DFT results

crystal; space group; functional; ⟨q_Bader⟩(Ag) [e]; ⟨q_Bader⟩(Po) [e]; ⟨q_Bader⟩(Br) [e]
AgPoBr4; No. 66; r2SCAN+rVV10; 0.52; 1.24; -0.44